Within HSE06 on r2SCAN geometries, an O atom (bonded to 2 In and 2 Ga; 3.18 Å from the defect) at an O vacancy holding one H (charge -1; as H on metal; the missing O was bonded to 2 In and 1 Zn; nearest metals In at 2.0 Å, In at 2.1 Å, Zn at 2.7 Å, Zn at 3.5 Å and In at 3.6 Å) in low-density non-crystalline InGaZnO4 (mass density 5.53 g/cm³) (remark: such values missed their lab check; a learned potential made the glass; it may ionize in a larger cell; metals trap two of the electrons, and in HSE06 such forms are almost never as stable as charge +1) is found to have a quadrupole coupling C_Q of ¹⁷O of 1.76 MHz.